DFT results

rev-vdW-DF2//r²SCAN+rVV10 run on model SiOCH: methylated a-SiO2, 2.8 Si-CH3 nm⁻², 1.4 OH nm⁻², butanoic acid adsorbed, 1.45 nm² cell (remark: not checked against measurements; one patch of a glass that a learned potential made; the slab may have a lower form) finished: molecular adsorption energy, E(surface + molecule) − E(surface) − E(molecule) = -0.91 eV
optB88-vdW//r²SCAN+rVV10 run on bare Cu(111) slab, TaCl5 adsorbed on a full inhibitor layer of aniline (bound by aniline → C6H6N* + ½ H2; 5.4 per nm²), 1.48 nm² cell (remark: not checked against measurements) finished: molecular adsorption energy, E(surface + molecule) − E(surface) − E(molecule) = -0.53 eV
r²SCAN+rVV10 run on bare Ru(0001) slab, tetrakis(dimethylamido)titanium adsorbed on a full inhibitor layer of aniline (bound by aniline → C6H6N* + ½ H2; 1.9 per nm²), 1.57 nm² cell (remark: not checked against measurements) finished: molecular adsorption energy, E(surface + molecule) − E(surface) − E(molecule) = -0.98 eV
ωB97M-V//r²SCAN+rVV10 run on amorphous HfO2 with 6.7 OH per nm², tetrakis(dimethylamido)hafnium adsorbed on a full inhibitor layer of acetylacetone (enol) (bound by Hacac + OH* → C5H7O2* + H2O; 3.3 per nm²), less one molecule per cell,, 1.19 nm² cell (remark: not checked against measurements; one patch of a glass that a learned potential made) finished: molecular adsorption energy, E(surface + molecule) − E(surface) − E(molecule) = -0.86 eV
optB88-vdW//r²SCAN+rVV10 run on bare W(110) slab, (cyclopentadienyl)tris(dimethylamido)hafnium adsorbed on a full inhibitor layer of butanal (bound by butanal → C4H7O* + ½ H2; 4.0 per nm²), less one molecule per cell,, 1.48 nm² cell (remark: not checked against measurements) finished: molecular adsorption energy, E(surface + molecule) − E(surface) − E(molecule) = -1.15 eV
optB88-vdW//r²SCAN+rVV10 run on a-Si3N4 with an areal density of 4.3 per nm² for NH2 and 4.3 per nm² for NH, RuO4 adsorbed on a full inhibitor layer of butylamine (bound by BuNH2 → C4H11N*; 1.7 per nm²), 1.16 nm² cell (remark: not checked against measurements; one patch of a glass that a learned potential made; the adsorbed precursor is ionized, so this holds only at about one per cell; the slab has a lower form) finished: molecular adsorption energy, E(surface + molecule) − E(surface) − E(molecule) = -1.34 eV
optB88-vdW//r²SCAN+rVV10 run on bare Mo(110) slab, bis(ethylcyclopentadienyl)ruthenium adsorbed, 1.12 nm² cell (remark: not checked against measurements; the adsorbed molecule has a nearly broken bond) finished: molecular adsorption energy, E(surface + molecule) − E(surface) − E(molecule) = -2.78 eV
optB88-vdW//r²SCAN+rVV10 run on amorphous Al2O3 with 7.2 OH/nm², tetrakis(dimethylamido)hafnium adsorbed on a full inhibitor layer of bis(dimethylamino)dimethylsilane (bound by SiMe2(NMe2)2 + H* → SiC4H12N* + C2H7N; 1.8 per nm²), 1.11 nm² cell (remark: not checked against measurements; one patch of a glass that a learned potential made; the slab has a lower form) finished: molecular adsorption energy, E(surface + molecule) − E(surface) − E(molecule) = -0.86 eV